formula; space group; functional; result
IrAu8; I4/mmm; r2SCAN; "interband ε2 (3 eV) 9.7; interband ε2 (5 eV) 5.2"
Ga1 Pd2 Pt1; P4/mbm; r2SCAN; "interband ε2 (0.5 eV) 64; interband ε2 (0.75 eV) 40; interband ε2 (1 eV) 37; interband ε2 (1.25 eV) 32; interband ε2 (1.5 eV) 33; interband ε2 (2 eV) 25"
Co3 Ga1; P6_3/mmc; r2SCAN; "interband ε2 (0.5 eV) 77; interband ε2 (0.75 eV) 53; interband ε2 (1 eV) 29; interband ε2 (1.25 eV) 29; interband ε2 (1.5 eV) 22; interband ε2 (2 eV) 18"
Ru1 Sb1 Te1; Pmn2_1; r2SCAN; "electrons per atom (filled shells, Te 5s) 1.7; band centre from the Fermi level (filled shells, Te 5s) -11.94 eV; electrons per atom (filled shells, Te 5p) 4.0; band centre from the Fermi level (filled shells, Te 5p) -3.78 eV"